Relaxed structures from a DFT study of pyridine adsorbed on fluorinated wurtzite ZnO(0001), with 5.6 bridging F per nm²

They can include metastable forms and reference structures, such as a clean host or a free molecule. Learned potentials proposed many of the starting structures, and made any amorphous part.

A slab (C5F6H11NO48Zn48), relaxed in r2SCAN+rVV10 with the first 54 atoms held:
119
Lattice="11.174 0 0 -5.587 9.677 0 0 0 32" pbc="T T F"
H 0.863 1.576 5
H 6.45 1.576 5
H 0.863 4.802 5
H 6.45 4.801 5
H 0.863 8.027 5
H 6.45 8.027 5
O 0.86 1.577 5.964
O 6.447 1.577 5.964
O 3.672 3.197 5.997
O 9.259 3.197 5.997
O 0.86 4.803 5.964
O 6.447 4.803 5.964
O -1.915 6.423 5.997
O 3.672 6.423 5.997
O 0.86 8.028 5.964
O 6.447 8.029 5.964
O -1.915 9.648 5.997
O 3.672 9.649 5.997
Zn 4.475 1.585 6.592
Zn 10.062 1.585 6.592
Zn 1.898 3.19 6.626
Zn 7.486 3.19 6.626
Zn -1.112 4.81 6.592
Zn 4.475 4.81 6.592
Zn -3.688 6.416 6.626
Zn 1.899 6.416 6.626
Zn -1.112 8.036 6.592
Zn 4.475 8.036 6.592
Zn -3.688 9.642 6.626
Zn 1.898 9.642 6.626
O 4.606 1.587 8.586
O 10.193 1.587 8.586
O 1.752 3.179 8.559
O 7.339 3.179 8.559
O -0.981 4.812 8.586
O 4.606 4.812 8.586
O 1.752 6.405 8.559
O 7.339 6.405 8.559
O -0.981 8.038 8.586
O 4.606 8.038 8.586
O -3.836 9.63 8.559
O 1.752 9.63 8.559
Zn 3.638 3.2 9.166
Zn 9.225 3.2 9.166
Zn -1.949 6.425 9.166
Zn 3.638 6.425 9.166
Zn -1.949 9.651 9.166
Zn 3.638 9.651 9.166
Zn 0.864 1.565 9.272
Zn 6.451 1.565 9.272
Zn 0.864 4.791 9.272
Zn 6.451 4.79 9.272
Zn 0.864 8.016 9.272
Zn 6.451 8.016 9.272
O 3.566 3.201 11.126
O 9.187 3.214 11.134
O -1.954 6.387 11.142
O 3.613 6.431 11.113
O 3.601 9.638 11.149
O -1.98 9.657 11.134
O 0.876 1.546 11.236
O 6.434 1.574 11.232
O 0.902 4.802 11.23
O 6.458 4.805 11.213
O 6.456 7.985 11.235
O 0.882 8.072 11.208
Zn 10.131 1.592 11.691
Zn 4.542 4.807 11.704
Zn -1.02 8.031 11.677
Zn 4.529 1.618 11.753
Zn -0.987 4.785 11.774
Zn 4.547 8.017 11.768
Zn 7.357 3.189 11.894
Zn 7.404 6.383 11.923
Zn 1.802 6.455 11.873
Zn -3.792 9.591 11.884
Zn 1.775 3.174 11.957
Zn 1.787 9.664 11.955
O 10.102 1.637 13.635
O 4.53 4.818 13.617
O -1.051 8.035 13.608
O 4.41 1.677 13.694
O -0.896 4.728 13.733
O 4.517 8.01 13.718
O 1.814 6.607 13.815
O 7.339 3.2 13.864
O 7.493 6.341 13.917
O -3.775 9.491 13.898
O 7.394 0.06 13.96
O 1.676 3.088 13.951
Zn 0.743 1.406 14.318
Zn 9.219 3.205 14.336
Zn -1.765 6.376 14.298
Zn -1.864 9.651 14.275
Zn 3.726 9.667 14.321
Zn 6.218 1.633 14.502
Zn 3.611 3.324 14.496
Zn 6.286 4.8 14.468
Zn 0.951 4.962 14.495
Zn 3.675 6.356 14.467
Zn 6.325 7.898 14.474
Zn 0.708 8.113 14.501
F -0.296 9.656 15.631
F 10.903 0.178 15.658
F 5.406 3.201 15.697
F 2.673 4.849 15.679
F 5.472 6.417 15.661
F -0.21 6.459 15.656
H 0.267 3.278 16.3
N -1.801 3.358 16.379
H 7.318 3.456 16.659
C -0.59 3.462 16.943
C 8.287 3.562 17.142
C -0.411 3.785 18.275
C 8.383 3.884 18.485
H 0.591 3.871 18.672
C -1.534 4.005 19.06
H 7.479 4.044 19.057
H -1.43 4.268 20.105

A slab (C5F6H11NO48Zn48), relaxed in r2SCAN+rVV10 with the first 54 atoms held:
119
Lattice="11.174 0 0 -5.587 9.677 0 0 0 32" pbc="T T F"
H 0.863 1.576 5
H 6.45 1.576 5
H 0.863 4.802 5
H 6.45 4.801 5
H 0.863 8.027 5
H 6.45 8.027 5
O 0.86 1.577 5.964
O 6.447 1.577 5.964
O 3.672 3.197 5.997
O 9.259 3.197 5.997
O 0.86 4.803 5.964
O 6.447 4.803 5.964
O -1.915 6.423 5.997
O 3.672 6.423 5.997
O 0.86 8.028 5.964
O 6.447 8.029 5.964
O -1.915 9.648 5.997
O 3.672 9.649 5.997
Zn 4.475 1.585 6.592
Zn 10.062 1.585 6.592
Zn 1.898 3.19 6.626
Zn 7.486 3.19 6.626
Zn -1.112 4.81 6.592
Zn 4.475 4.81 6.592
Zn -3.688 6.416 6.626
Zn 1.899 6.416 6.626
Zn -1.112 8.036 6.592
Zn 4.475 8.036 6.592
Zn -3.688 9.642 6.626
Zn 1.898 9.642 6.626
O 4.606 1.587 8.586
O 10.193 1.587 8.586
O 1.752 3.179 8.559
O 7.339 3.179 8.559
O -0.981 4.812 8.586
O 4.606 4.812 8.586
O 1.752 6.405 8.559
O 7.339 6.405 8.559
O -0.981 8.038 8.586
O 4.606 8.038 8.586
O -3.836 9.63 8.559
O 1.752 9.63 8.559
Zn 3.638 3.2 9.166
Zn 9.225 3.2 9.166
Zn -1.949 6.425 9.166
Zn 3.638 6.425 9.166
Zn -1.949 9.651 9.166
Zn 3.638 9.651 9.166
Zn 0.864 1.565 9.272
Zn 6.451 1.565 9.272
Zn 0.864 4.791 9.272
Zn 6.451 4.79 9.272
Zn 0.864 8.016 9.272
Zn 6.451 8.016 9.272
O 3.635 3.161 11.142
O 9.201 3.207 11.113
O -1.985 6.413 11.149
O 3.607 6.433 11.133
O -1.986 9.666 11.134
O 3.567 9.653 11.125
O 0.871 1.579 11.213
O 6.49 1.577 11.23
O 0.87 4.761 11.235
O 6.471 4.847 11.208
O 0.876 7.998 11.236
O 6.436 8.025 11.232
Zn 10.13 1.582 11.703
Zn 4.568 4.806 11.675
Zn -1.043 8.044 11.693
Zn 4.601 1.559 11.775
Zn -1.039 4.793 11.768
Zn 4.531 8.07 11.752
Zn 1.818 3.157 11.92
Zn 7.39 3.23 11.872
Zn 1.796 6.367 11.884
Zn -3.815 9.64 11.895
Zn 7.375 6.439 11.957
Zn 1.777 9.625 11.956
O 10.117 1.595 13.616
O 4.537 4.813 13.605
O -1.072 8.093 13.637
O 4.694 1.503 13.734
O -1.068 4.788 13.718
O 4.412 8.13 13.692
O 7.403 3.383 13.814
O 1.909 3.115 13.913
O 1.813 6.266 13.898
O 1.68 9.539 13.949
O -3.834 9.651 13.864
O 7.396 6.511 13.962
Zn 3.824 3.153 14.295
Zn -1.859 6.445 14.325
Zn 3.723 6.428 14.273
Zn 0.745 7.859 14.318
Zn -1.956 9.657 14.343
Zn 9.201 0.1 14.498
Zn 0.701 1.575 14.462
Zn 6.541 1.736 14.489
Zn 9.264 3.133 14.465
Zn 0.741 4.671 14.469
Zn 6.295 4.888 14.502
Zn 6.219 8.085 14.505
F 5.291 6.435 15.63
F 8.258 1.625 15.68
F -0.111 3.192 15.66
F 5.377 3.247 15.655
F -0.27 6.638 15.659
F 5.404 9.655 15.696
H 5.849 0.08 16.301
N 3.785 0.215 16.379
H 1.735 0.372 16.662
C 5.001 0.357 16.922
C 2.709 0.525 17.12
C 5.199 0.834 18.204
C 2.822 1.007 18.413
H 6.206 0.95 18.58
C 4.087 1.174 18.961
H 1.926 1.254 18.966
H 4.204 1.565 19.964

A slab (C5F6H11NO48Zn48), relaxed in r2SCAN+rVV10 with the first 54 atoms held:
119
Lattice="11.174 0 0 -5.587 9.677 0 0 0 32" pbc="T T F"
H 0.863 1.576 5
H 6.45 1.576 5
H 0.863 4.802 5
H 6.45 4.801 5
H 0.863 8.027 5
H 6.45 8.027 5
O 0.86 1.577 5.964
O 6.447 1.577 5.964
O 3.672 3.197 5.997
O 9.259 3.197 5.997
O 0.86 4.803 5.964
O 6.447 4.803 5.964
O -1.915 6.423 5.997
O 3.672 6.423 5.997
O 0.86 8.028 5.964
O 6.447 8.029 5.964
O -1.915 9.648 5.997
O 3.672 9.649 5.997
Zn 4.475 1.585 6.592
Zn 10.062 1.585 6.592
Zn 1.898 3.19 6.626
Zn 7.486 3.19 6.626
Zn -1.112 4.81 6.592
Zn 4.475 4.81 6.592
Zn -3.688 6.416 6.626
Zn 1.899 6.416 6.626
Zn -1.112 8.036 6.592
Zn 4.475 8.036 6.592
Zn -3.688 9.642 6.626
Zn 1.898 9.642 6.626
O 4.606 1.587 8.586
O 10.193 1.587 8.586
O 1.752 3.179 8.559
O 7.339 3.179 8.559
O -0.981 4.812 8.586
O 4.606 4.812 8.586
O 1.752 6.405 8.559
O 7.339 6.405 8.559
O -0.981 8.038 8.586
O 4.606 8.038 8.586
O -3.836 9.63 8.559
O 1.752 9.63 8.559
Zn 3.638 3.2 9.166
Zn 9.225 3.2 9.166
Zn -1.949 6.425 9.166
Zn 3.638 6.425 9.166
Zn -1.949 9.651 9.166
Zn 3.638 9.651 9.166
Zn 0.864 1.565 9.272
Zn 6.451 1.565 9.272
Zn 0.864 4.791 9.272
Zn 6.451 4.79 9.272
Zn 0.864 8.016 9.272
Zn 6.451 8.016 9.272
O 3.567 3.202 11.124
O 9.191 3.217 11.134
O -1.952 6.38 11.149
O 3.608 6.427 11.112
O 3.601 9.637 11.149
O -1.986 9.655 11.133
O 0.877 1.544 11.234
O 6.431 1.572 11.229
O 0.896 4.799 11.236
O 6.455 4.807 11.208
O 6.459 7.985 11.235
O 0.881 8.071 11.209
Zn 4.525 1.615 11.747
Zn 10.133 1.593 11.688
Zn 4.543 4.805 11.709
Zn -1.023 8.031 11.672
Zn -0.988 4.78 11.795
Zn 4.549 8.012 11.756
Zn 7.356 3.192 11.882
Zn 7.401 6.379 11.926
Zn 1.799 6.453 11.873
Zn -3.796 9.592 11.895
Zn 1.777 3.169 11.955
Zn 1.786 9.665 11.951
O 10.102 1.641 13.629
O 4.536 4.817 13.618
O -1.052 8.043 13.604
O 4.402 1.672 13.687
O 4.519 8.001 13.705
O 7.337 3.199 13.839
O -0.897 4.726 13.773
O 1.805 6.603 13.817
O 1.684 3.084 13.947
O 7.492 6.334 13.919
O -3.784 9.495 13.91
O 7.396 0.064 13.959
Zn 0.735 1.419 14.343
Zn 9.212 3.207 14.348
Zn -1.77 6.389 14.29
Zn -1.871 9.653 14.278
Zn 3.735 9.66 14.287
Zn 6.209 1.651 14.483
Zn 3.618 3.324 14.503
Zn 6.289 4.784 14.496
Zn 0.969 4.938 14.491
Zn 3.674 6.353 14.463
Zn 6.324 7.892 14.471
Zn 0.709 8.117 14.492
F -0.285 9.66 15.632
F 10.877 0.178 15.659
F 5.408 3.197 15.681
F 2.679 4.862 15.672
F 5.47 6.427 15.659
F -0.226 6.491 15.674
H 8.035 1.327 16.258
N 9.151 3.065 16.397
H -0.931 4.797 16.733
C 8.473 2.047 16.944
C -1.461 3.975 17.208
C 8.325 1.893 18.309
C -1.56 3.888 18.587
H 7.761 1.055 18.694
C 8.908 2.833 19.147
H -1.088 4.643 19.2
H 8.811 2.745 20.222

A slab (C5F6H11NO48Zn48), relaxed in r2SCAN+rVV10 with the first 54 atoms held:
119
Lattice="11.174 0 0 -5.587 9.677 0 0 0 32" pbc="T T F"
H 0.863 1.576 5
H 6.45 1.576 5
H 0.863 4.802 5
H 6.45 4.801 5
H 0.863 8.027 5
H 6.45 8.027 5
O 0.86 1.577 5.964
O 6.447 1.577 5.964
O 3.672 3.197 5.997
O 9.259 3.197 5.997
O 0.86 4.803 5.964
O 6.447 4.803 5.964
O -1.915 6.423 5.997
O 3.672 6.423 5.997
O 0.86 8.028 5.964
O 6.447 8.029 5.964
O -1.915 9.648 5.997
O 3.672 9.649 5.997
Zn 4.475 1.585 6.592
Zn 10.062 1.585 6.592
Zn 1.898 3.19 6.626
Zn 7.486 3.19 6.626
Zn -1.112 4.81 6.592
Zn 4.475 4.81 6.592
Zn -3.688 6.416 6.626
Zn 1.899 6.416 6.626
Zn -1.112 8.036 6.592
Zn 4.475 8.036 6.592
Zn -3.688 9.642 6.626
Zn 1.898 9.642 6.626
O 4.606 1.587 8.586
O 10.193 1.587 8.586
O 1.752 3.179 8.559
O 7.339 3.179 8.559
O -0.981 4.812 8.586
O 4.606 4.812 8.586
O 1.752 6.405 8.559
O 7.339 6.405 8.559
O -0.981 8.038 8.586
O 4.606 8.038 8.586
O -3.836 9.63 8.559
O 1.752 9.63 8.559
Zn 3.638 3.2 9.166
Zn 9.225 3.2 9.166
Zn -1.949 6.425 9.166
Zn 3.638 6.425 9.166
Zn -1.949 9.651 9.166
Zn 3.638 9.651 9.166
Zn 0.864 1.565 9.272
Zn 6.451 1.565 9.272
Zn 0.864 4.791 9.272
Zn 6.451 4.79 9.272
Zn 0.864 8.016 9.272
Zn 6.451 8.016 9.272
O 9.193 3.177 11.132
O 3.608 6.407 11.112
O -1.951 6.453 11.146
O -1.98 9.626 11.135
O 3.566 9.635 11.124
O 0.845 1.578 11.226
O 6.46 1.6 11.242
O 3.606 3.194 11.157
O 0.885 4.756 11.207
O 6.459 4.84 11.234
O 0.899 8.025 11.232
O 6.457 8.016 11.209
Zn 4.546 1.564 11.714
Zn -1.019 4.803 11.667
Zn 4.543 8.03 11.701
Zn 10.117 1.54 11.754
Zn 4.55 4.826 11.757
Zn -0.986 8.056 11.783
Zn 1.783 3.162 11.95
Zn 7.383 3.233 11.884
Zn 1.798 6.375 11.88
Zn 7.404 6.444 11.925
Zn -3.817 9.636 11.877
Zn 1.778 9.649 11.961
O -1.045 4.787 13.597
O 4.534 8.012 13.612
O 4.519 1.516 13.673
O 10.003 1.478 13.692
O 4.522 4.84 13.709
O 1.806 6.227 13.82
O -0.897 8.113 13.75
O -3.834 9.63 13.83
O 7.403 3.334 13.898
O -3.674 6.49 13.918
O 7.273 0.058 13.954
O 1.808 3.091 13.956
Zn 6.348 1.737 14.322
Zn 3.724 3.186 14.28
Zn 9.316 3.176 14.273
Zn -1.752 6.446 14.273
Zn -1.957 9.616 14.359
Zn 0.64 1.506 14.506
Zn 0.71 4.716 14.501
Zn 6.329 4.932 14.476
Zn 3.672 6.483 14.466
Zn 0.952 7.879 14.53
Zn 6.285 8.049 14.464
Zn 3.622 9.507 14.504
F -0.289 3.182 15.63
F 5.337 3.042 15.654
F -0.221 6.369 15.654
F 5.5 6.415 15.672
F 2.7 7.96 15.674
F 5.41 9.631 15.683
H -3.093 7.681 16.252
N -2.261 9.572 16.399
H 4.115 1.778 16.747
C -2.989 8.558 16.887
C 3.496 0.987 17.163
C -3.597 8.596 18.127
C 2.924 1.1 18.419
H -4.199 7.758 18.45
C 2.149 0.056 18.905
H 3.08 2.003 18.994
H 1.672 0.13 19.874

A slab (C5F6H11NO48Zn48), relaxed in r2SCAN+rVV10 with the first 54 atoms held:
119
Lattice="11.174 0 0 -5.587 9.677 0 0 0 32" pbc="T T F"
H 0.863 1.576 5
H 6.45 1.576 5
H 0.863 4.802 5
H 6.45 4.801 5
H 0.863 8.027 5
H 6.45 8.027 5
O 0.86 1.577 5.964
O 6.447 1.577 5.964
O 3.672 3.197 5.997
O 9.259 3.197 5.997
O 0.86 4.803 5.964
O 6.447 4.803 5.964
O -1.915 6.423 5.997
O 3.672 6.423 5.997
O 0.86 8.028 5.964
O 6.447 8.029 5.964
O -1.915 9.648 5.997
O 3.672 9.649 5.997
Zn 4.475 1.585 6.592
Zn 10.062 1.585 6.592
Zn 1.898 3.19 6.626
Zn 7.486 3.19 6.626
Zn -1.112 4.81 6.592
Zn 4.475 4.81 6.592
Zn -3.688 6.416 6.626
Zn 1.899 6.416 6.626
Zn -1.112 8.036 6.592
Zn 4.475 8.036 6.592
Zn -3.688 9.642 6.626
Zn 1.898 9.642 6.626
O 4.606 1.587 8.586
O 10.193 1.587 8.586
O 1.752 3.179 8.559
O 7.339 3.179 8.559
O -0.981 4.812 8.586
O 4.606 4.812 8.586
O 1.752 6.405 8.559
O 7.339 6.405 8.559
O -0.981 8.038 8.586
O 4.606 8.038 8.586
O -3.836 9.63 8.559
O 1.752 9.63 8.559
Zn 3.638 3.2 9.166
Zn 9.225 3.2 9.166
Zn -1.949 6.425 9.166
Zn 3.638 6.425 9.166
Zn -1.949 9.651 9.166
Zn 3.638 9.651 9.166
Zn 0.864 1.565 9.272
Zn 6.451 1.565 9.272
Zn 0.864 4.791 9.272
Zn 6.451 4.79 9.272
Zn 0.864 8.016 9.272
Zn 6.451 8.016 9.272
O 3.571 3.201 11.12
O -1.961 6.387 11.146
O 3.608 6.428 11.108
O -1.97 9.661 11.123
O 0.865 1.548 11.24
O 6.439 1.571 11.228
O 9.2 3.202 11.159
O 0.901 4.804 11.231
O 6.459 4.814 11.211
O 6.454 7.985 11.229
O 0.892 8.069 11.205
O 3.605 9.648 11.155
Zn 10.137 1.578 11.743
Zn 4.542 4.809 11.704
Zn -1.013 8.033 11.663
Zn 4.534 1.619 11.753
Zn -0.982 4.797 11.766
Zn 4.544 8.015 11.759
Zn 1.782 3.173 11.946
Zn 7.342 3.193 11.876
Zn 7.395 6.392 11.941
Zn 1.804 6.455 11.885
Zn -3.784 9.59 11.863
Zn 1.789 9.66 11.96
O 4.531 4.811 13.611
O -1.031 8.041 13.586
O 10.119 1.614 13.731
O 4.432 1.683 13.687
O -0.895 4.74 13.748
O 4.493 7.99 13.696
O 1.802 6.585 13.826
O -3.736 9.497 13.85
O 1.688 3.083 13.932
O 7.341 3.209 13.852
O 7.486 6.355 13.934
O 7.395 0.055 13.959
Zn 9.21 3.227 14.212
Zn 0.795 1.394 14.32
Zn -1.771 6.407 14.288
Zn -1.845 9.655 14.26
Zn 3.714 9.627 14.364
Zn 6.229 1.624 14.524
Zn 3.623 3.317 14.497
Zn 6.276 4.804 14.495
Zn 0.962 4.926 14.506
Zn 3.669 6.343 14.466
Zn 6.305 7.924 14.499
Zn 0.713 8.108 14.515
F 5.475 9.593 15.582
F -0.301 9.659 15.622
F 5.418 3.203 15.682
F 2.668 4.829 15.681
F 5.447 6.394 15.657
F -0.233 6.511 15.657
H 7.433 2.879 16.601
H -2.311 4.919 16.57
C 8.497 2.806 16.813
C -1.876 3.947 16.782
N 8.96 1.592 17.142
C -0.527 3.833 17.132
H 0.11 4.71 17.138
C 10.239 1.504 17.511
C -0.055 2.587 17.512
H 10.58 0.522 17.81
H 0.974 2.453 17.823
